{"compound": "GeZrO4", "space_group": "Cmmm", "system": "uniaxial strain ∥ [010]: +2%, transverse dimensions constant", "method": "PBE0@PBE", "calculated smallest direct gap [eV]": 3.959}
{"compound": "NaLaS2", "space_group": "R-3m", "method": "PBEsol", "calculated smallest direct gap [eV]": 2.868}
{"compound": "Sn2SSe", "system": "freestanding sheet, ε = +2.4% along the shortest lattice translation, zero transverse strain", "method": "PBE", "calculated smallest direct gap [eV]": 1.005}
{"compound": "As2S3", "system": "freestanding sheet", "method": "TPSS", "calculated smallest direct gap [eV]": 1.212}